DFT results

* orthorhombic PtPd$_2$MnO$_6$ (Cmmm, orthorhombic): DFT-PBEsol V/N 11.0 Å³ per atom
* tetragonal Mo$_2$LaSi$_2$C (P4/mmm, tetragonal), +2.4% uniaxial strain parallel to [110]: DFT (LDA) V/N 16.0 Å³ per atom
* cubic ordered PdAl$_{0.75}$Ga$_{0.25}$ (Im-3m, cubic): MS-PBEl V/N 14.2 Å³ per atom
* monoclinic ordered K$_{0.5}$Na$_{0.5}$AgC$_2$N$_2$ (P2/m, monoclinic), at 8 GPa: DFT (LDA) V/N 13.2 Å³ per atom